DFT results

According to PET-MAD-S 1.6 (machine-learned potential), ordered Ta0.75Nb0.25C (R-3m, #166) (-1.5% biaxial strain in the (0001) plane) has an energy relative to the unstrained cell of 5.397 meV/atom and a mean in-plane stress, positive in tension of -5.375 GPa.

According to r²SCAN, Ti3Nb2C2N3 (Imm2, #44) (-2.25% biaxial strain in the (001) plane) has a lattice constant a of 3.002 Å, a lattice constant b of 4.243 Å, a lattice constant c of 15.69 Å, a density of 6.572 g/cm³, a mean distance to the nearest neighbour of 2.119 Å and a shortest distance from C to its first shell of neighbours of 2.105 Å.